Formula  Symmetry  Case  Functional  Result
PtRuSbTe3  P21  (100) surface  r2SCAN+rVV10  γ_surf 0.93 J m⁻²
BaRh8Ga6Bi2  P4/mmm, #123  -  DFT-r2SCAN  D_calc 10.08 g/cm^3; energy above the convex hull of competing phases 4 meV per atom; E_coh 4.62 eV per atom; DOS at EF 0.29 per eV per atom